Computed values

* NbNiCu<sub>2</sub> (space group No. 99): HSE06 c<sub>13</sub> 139.4 GPa, c<sub>33</sub> 177.3 GPa, c<sub>44</sub> 99.86 GPa, VRH Poisson's ratio 0.345, polycrystalline longitudinal elastic wave velocity v<sub>l</sub> 5.097 km s⁻¹, transverse wave speed c<sub>T</sub> in a polycrystalline solid 2.482 km s⁻¹
* KAsS<sub>2</sub> (space group No. 164): LDA c<sub>13</sub> 33.23 GPa, c<sub>33</sub> 100.3 GPa, c<sub>44</sub> 31.98 GPa, VRH Poisson's ratio 0.258, polycrystalline longitudinal elastic wave velocity v<sub>l</sub> 5.354 km s⁻¹, transverse wave speed c<sub>T</sub> in a polycrystalline solid 3.055 km s⁻¹
* GaB<sub>2</sub>NP<sub>2</sub> (space group No. 156): PBEsol c<sub>13</sub> 55.18 GPa, c<sub>33</sub> 405.3 GPa, c<sub>44</sub> 108.2 GPa, VRH Poisson's ratio 0.186, empirically predicted hardness H<sub>V</sub> 20.00 GPa, polycrystalline longitudinal elastic wave velocity v<sub>l</sub> 9.312 km s⁻¹
* BaLu<sub>3</sub> (space group No. 123): BEEF-vdW c<sub>13</sub> 22.06 GPa, c<sub>33</sub> 43.92 GPa, c<sub>44</sub> 14.19 GPa, VRH Poisson's ratio 0.287, polycrystalline longitudinal elastic wave velocity v<sub>l</sub> 2.432 km s⁻¹, transverse wave speed c<sub>T</sub> in a polycrystalline solid 1.330 km s⁻¹
* BaMgCu<sub>2</sub>V<sub>2</sub>O<sub>8</sub> (space group No. 147): PBEsol c<sub>13</sub> 73.64 GPa, c<sub>33</sub> 145.5 GPa, c<sub>44</sub> 46.28 GPa, VRH Poisson's ratio 0.328, polycrystalline longitudinal elastic wave velocity v<sub>l</sub> 5.803 km s⁻¹, transverse wave speed c<sub>T</sub> in a polycrystalline solid 2.935 km s⁻¹
* Mg<sub>2</sub>Zn<sub>3</sub>Se<sub>2</sub>Te<sub>3</sub> (space group No. 160): PBEsol c<sub>13</sub> 29.83 GPa, c<sub>33</sub> 86.17 GPa, c<sub>44</sub> 13.32 GPa, VRH Poisson's ratio 0.333, polycrystalline longitudinal elastic wave velocity v<sub>l</sub> 3.883 km s⁻¹, transverse wave speed c<sub>T</sub> in a polycrystalline solid 1.944 km s⁻¹
* V4FeNi (space group P4/mmm): PBEsol c<sub>13</sub> 164.7 GPa, c<sub>33</sub> 304.1 GPa, c<sub>44</sub> 73.88 GPa, maximum local spin moment 0.671 μB, VRH Poisson's ratio 0.388, polycrystalline longitudinal elastic wave velocity v<sub>l</sub> 6.221 km s⁻¹
* In5P4As (space group I-4m2): PBEsol c<sub>13</sub> 50.97 GPa, c<sub>33</sub> 91.02 GPa, c<sub>44</sub> 41.18 GPa, VRH Poisson's ratio 0.292, empirically predicted hardness H<sub>V</sub> 4.687 GPa, polycrystalline longitudinal elastic wave velocity v<sub>l</sub> 4.623 km s⁻¹
* CoAl<sub>2</sub> (space group No. 139): optPBE-vdW c<sub>13</sub> 108.6 GPa, c<sub>33</sub> 196.8 GPa, c<sub>44</sub> 132.3 GPa, VRH Poisson's ratio 0.309
* GaAl<sub>2</sub>As<sub>2</sub>Sb (space group No. 119): LDA c<sub>13</sub> 51.12 GPa, c<sub>33</sub> 103.1 GPa, c<sub>44</sub> 46.84 GPa, VRH Poisson's ratio 0.269, empirically predicted hardness H<sub>V</sub> 5.629 GPa, polycrystalline longitudinal elastic wave velocity v<sub>l</sub> 5.115 km s⁻¹
* InSiCN (space group No. 156): PBEsol c<sub>13</sub> 80.95 GPa, c<sub>33</sub> 422.9 GPa, c<sub>44</sub> 72.59 GPa, VRH Poisson's ratio 0.260, empirically predicted hardness H<sub>V</sub> 14.91 GPa, polycrystalline longitudinal elastic wave velocity v<sub>l</sub> 7.372 km s⁻¹
* Ba2HgCu (space group R3m): PBEsol c<sub>13</sub> 7.92 GPa, c<sub>33</sub> 16.67 GPa, c<sub>44</sub> 4.88 GPa, VRH Poisson's ratio 0.347, polycrystalline longitudinal elastic wave velocity v<sub>l</sub> 2.003 km s⁻¹, transverse wave speed c<sub>T</sub> in a polycrystalline solid 0.970 km s⁻¹